Calculated properties

gaseous ScCl3(CO)⁺, doublet, cation of: carbonyltrichloroscandium by ωB97X-D3(BJ) → largest Cl-Sc-Cl angle 127 degrees
gaseous ScCl3(CO)⁻, doublet, anion of: carbonyltrichloroscandium by ωB97X-D3(BJ) → largest Cl-Sc-Cl angle 118 degrees